Calculations on the (100) facet of tetragonal RuV7 [I4/mmm] (6.3 Å slab) with HSE06 hybrid DFT yield a calculated bandgap of 0.0 eV. Calculations on monoclinic Sn2Au3Sr [C2/m] with HSE06 hybrid DFT yield a calculated bandgap of 0.0 eV. With DFT (PBEsol), we obtain for the (010) facet of monoclinic potassium dititanate (K2Ti2O5) [C2/m] (3.8 Å slab) a calculated bandgap of 3.5 eV. With r2SCAN meta-GGA, we obtain for the (010) surface of RbGeF2Cl [P21/m] (12.0 Å film) a calculated bandgap of 4.0 eV. Calculations on the (11-20) surface of Ni2AgIn2 [P3m1] (4.3 Å film) with HSEsol yield a calculated bandgap of 0.0 eV. With r2SCAN meta-GGA, we obtain for the (100) facet of tetragonal AgAuZr6 [I4/mmm] (6.7 Å slab) a calculated bandgap of 0.0 eV. With HSEsol, we obtain for the (110) facet of cubic Pt2ScY [Fm-3m] (4.8 Å slab) a calculated bandgap of 0.0 eV. With HISS, we obtain for the (10-11) facet of rhombohedral Ni6Ti7 [R-3m] (8.2 Å slab) a calculated bandgap of 0.0 eV. With mTASK, we obtain for orthorhombic TiRb2Sb2 [Ibam] a calculated bandgap of 0.9 eV. With r2SCAN meta-GGA, we obtain for monoclinic SrGeV2O8 [C2/m] a calculated bandgap of 3.4 eV. With r2SCAN meta-GGA, we obtain for a (10-10) film of Y3Rh2Au3 (about 12 Å thick (on the ordered crystal's own axes), with Ru for the outermost Rh) a calculated bandgap of 0.0 eV. With HISS, we obtain for the (100) facet of tetragonal Zn3Mg2S5 [I-4m2] (3.9 Å slab) a calculated bandgap of 4.6 eV. With HSE06+D3(BJ), we obtain for a 2D slab of monoclinic In2Sb2S3Te3 [Pm] (2 ML) a calculated bandgap of 0.0 eV. With DFT (PBEsol), we obtain for the (110) facet of cubic Fe2CrV [F-43m] (8.0 Å slab) a calculated bandgap of 0.0 eV. With B1WC, we obtain for Ag2CdSnSe4 [Fmm2] a calculated bandgap of 0.6 eV. With RS-DDH, we obtain for monoclinic Li2B2SeS3 [C2] a calculated bandgap of 3.5 eV.